First-principles data

crystal & symmetry & case & functional & remark & result & measured \\
\hline
Mo3S3SeTe2 & No. 8 & 2D sheet, 1-layer & DFT (LDA) & doubtful & electron affinity 3.75 eV & - \\
TaNbSn(100) surface & No. 107 & 8.8 Å thick & HISS+SOC & - & electron work function 3.93 eV & - \\
Gd2S3-type Y2O3 & Pnma & (001) surface, 12.8 Å film & DFT-PBEsol & - & surface formation energy 1.94 J/m2 & Y2O3 (cubic, Ia-3): mean surface energy 1.66 J/m² (surface enthalpy) \\
Nb2CoSi2(010) surface & No. 12 & 5.5 Å thick & DFT-PBEsol & - & density of states N(E) averaged over approximately EF ± 0.2 eV 1.048 states/eV per atom & - \\
hexagonal U3O8(10-10) surface & - & 5.9 Å thick & MACE-MPA-0 (machine-learned potential) & - & surface formation energy 0.69 J/m2 & - \\
LaMoO4(010) surface & No. 15 & 11.4 Å thick & DFT-r2SCAN & - & surface formation energy 0.85 J/m2 & - \\
VMo3B4 & No. 6 & - & DFT-PBEsol & - & lattice parameter a 4.453 Å; unit-cell edge length b 3.040 Å; lattice parameter c 5.841 Å; density 8.023 g cm⁻³; mean nearest-neighbour distance 2.048 Å; mean interatomic distance between vanadium and its 7 nearest neighbouring atoms 2.295 Å & - \\
Ga3Al2N3P2(11-20) surface & No. 160 & 6.8 Å thick & DFT-HSE06 & - & electron affinity 3.72 eV & - \\